At the CCSD(T)//PBE0-D3(BJ) level, the gas-phase reaction CH3CH2OH → CH3CHOH + H (remark: not checked against measurements) shows a ΔH_298K of reaction of 396.3 kJ/mol.
At the LAK level, Si_Al in a-Al2O3 between ruthenium electrodes with (0001) surfaces (distance to the outermost electrode plane 2.4 Å, interface 1, neighbours: 3 O, 2 Ru, sheet density 10.5×10¹³ cm⁻²) (remark: one site in one model) shows a defect-induced gain in Bader electrons of the electrode of -0.27 and a Bader charge on Si of 2.10 e.
According to r2SCAN, the point defect Mo_Ba in tetragonal barium titanate in P4mm (remark: the perfect host is probably unstable at 0 K) has a Bader charge on Mo for defect charge state q = +4 of 2.77 e, a Bader charge on Mo for defect charge state q = +3 of 2.44 e and a Bader charge on Mo for defect charge state q = +2 of 2.18 e.
According to r2SCAN, a free-standing [111] NW (diameter 0.61 nm) of cubic tungsten (W) in Im-3m (5-atom repeat unit) (remark: another spin state competes) has a g(E_F), electronic density of states per atom at the Fermi level of 1.11 states/(eV atom).
At the LAK + Boltzmann transport with a constant relaxation time level, orthorhombic Al3Ni in Pnma (r²SCAN geometry, c < a < b setting) (remark: the same calculation in r2SCAN missed its lab check on Hall coefficients for a constant mean free path; a component's sign depends on the scattering that is assumed) shows a normal Hall coefficient at 295 K (low field along a, negative for n-type conduction) of 4.12 ×10⁻¹⁰ m³/C, an ordinary low-field Hall coefficient R_H for B ∥ b at 295 K (negative for electrons) of -2.74 ×10⁻¹⁰ m³/C, an initial slope dρ_H/dB of the ordinary Hall resistivity at 295 K for B ∥ c (negative if electron-like) of 0.514 ×10⁻¹⁰ m³/C and an ordinary R_H at 295 K (low-field limit, directional average, negative if electron-like) of 0.631 ×10⁻¹⁰ m³/C.
At the optB88-vdW//rev-vdW-DF2 level, CH2C(C)CH2* + O* -> CH2C(C)CH* + OH* on Ru (10-15) (remark: the same calculation in rev-vdW-DF2 missed its lab check) shows a barrier height from the separately adsorbed reactants of 2.02 eV.
According to CCSD(T)//ωB97X-D3(BJ), the gas-phase dissociative ionization e⁻ + BMeF2 → BMeF + F⁺ + 2 e⁻ (remark: not checked against measurements) has a thermochemical onset at 0 K of 24.73 eV.
At the transition-state theory on HSE06-D3(BJ)//r²SCAN+rVV10 level, the reaction RuCpEt(CO)2 → Ru(C5H5)Et(CO)* + CO (RuCpEt(CO)2 = dicarbonyl(cyclopentadienyl)(ethyl)ruthenium) at a full inhibitor layer of acetic acid (bound by AcOH + OH* → C2H3O2* + H2O; 0.7 per nm²) on methylated amorphous SiO2 with 2.8 Si-CH3/nm² and 1.4 OH/nm² (model of SiOCH) (supercell area 1.45 nm², p_gas = 10 Pa) (remark: not checked against measurements; from a constrained structure, not a true saddle; one patch of a glass that a learned potential made; the slab may have a lower form; with estimated vibrations) shows a log10(k/s⁻¹) from the adsorbed state at 250 °C of -9.6.